| Compound | Space group | Case | Functional | Remark | Result |
|---|---|---|---|---|---|
| Pt$_7$Au | Fm$\bar{3}$m | interstitial Ar atom | r2SCAN | - | relaxation volume of one Ar interstitial 56.6 Å3; difference in total cell magnetic moment (with minus without one interstitial Ar atom) 0.00 Bohr magnetons |
| Co6Al19 | C2/m | interstitial Ar | r2SCAN | with one Al atom pushed out of its site | relaxation volume of one Ar interstitial 16.0 Å3 |
| YGe$_{64}$ | P$\bar{4}$3m | interstitial Ar atom | r2SCAN | - | relaxation volume of one Ar interstitial 17.2 Å3; difference in total cell magnetic moment (with minus without one interstitial Ar atom) 0.00 Bohr magnetons |